When the F–N complex (F_{C}–N_{C}) in 4H-carborundum [P63mc] (4H polytype, charge +1, spin 1/2, on the hexagonal site of C and the quasi-cubic site of C, about C1 symmetry, nucleus: C with 4 Si at 1.88 Å, 4.93 Å from the atom with the most spin) is calculated with r2SCAN on HSE06 geometries (remark: this charge is never the stable one; in a test radical the isotropic part was over 25% off the all-electron value), the isotropic ¹³C hyperfine coupling a is 35.9 MHz and the axial ¹³C hyperfine coupling b (A∥ = a + 2b) is 3.01 MHz.

We ran DFT-HSE06 on Cu on C's site in C [Fd-3m] (charge -2, spin 1/2, about Cs symmetry, nucleus: C with 4 C at 1.53 to 1.55 Å, 3.96 Å from the atom with the most spin, mean of 2 alike) and found that its isotropic ¹³C hyperfine coupling a is 24.3 MHz, its axial ¹³C hyperfine coupling b (A∥ = a + 2b) is 2.74 MHz, its net spin on the atom (in its Voronoi cell) is 0.022 electrons, its net s spin on the atom (in its PAW sphere) is 0.004 electrons and its net p spin on the atom (in its PAW sphere) is 0.013 electrons.

We ran r2SCAN on HSE06 geometries on the C–vacancy complex (C_{N}–V_{Al}) in w-aluminium nitride (charge -1, spin 1/2, about Cs symmetry, nucleus: C with 3 Al at 1.93 to 1.94 Å, part of the defect, 3.4 Å from the atom with the most spin) (remark: this charge is never the stable one; in a test radical the isotropic part was over 25% off the all-electron value) and found that its isotropic ¹³C hyperfine coupling a is -0.26 MHz and its axial ¹³C hyperfine coupling b (A∥ = a + 2b) is -2.75 MHz.

When Al on Si's site next to C on Si's site in β-Si3N4 [P63/m] (charge 0, spin 1/2, about C1 symmetry, nucleus: C with 3 N at 1.35 to 1.41 Å, part of the defect, 2.58 Å from the atom with the most spin) is calculated with DD-PBE0 on HSE06 geometries, the isotropic ¹³C hyperfine coupling a is 0.15 MHz, the axial ¹³C hyperfine coupling b (A∥ = a + 2b) is 0.78 MHz and the net spin on the atom (in its Voronoi cell) is -0.001 electrons.

We ran DFT-HSE06 on the C–N complex (C_{Al}–N_{O}) in corundum (aluminium oxide) (charge -1, spin 1/2, about C1 symmetry, nucleus: C with 1 N at 1.38 Å and 2 O at 1.44 Å, part of the defect and with the most spin) (remark: this charge is never the stable one) and found that its isotropic ¹³C hyperfine coupling a is 301 MHz, its axial ¹³C hyperfine coupling b (A∥ = a + 2b) is 75.9 MHz, its net spin on the atom (in its Voronoi cell) is 0.643 electrons, its net s spin on the atom (in its PAW sphere) is 0.052 electrons and its net p spin on the atom (in its PAW sphere) is 0.379 electrons.